Calculated properties

[DFT (LDA)] In₂S₃ monolayer in the α-In₂Se₃ structural family, at -2% biaxial strain, uniform polarization reversal at fixed lattice (remark: not checked against measurements; rough): barrier out of a deeper well on the path = 120 meV per 5-atom cell